According to r2SCAN, Cu2NbVO6 (#146) (remark: doubtful: the cell and its end members may not have kept one structure) has an energy of mixing from CuVO3 and CuNbO3 in the R-3 structure of 1.215 meV/atom.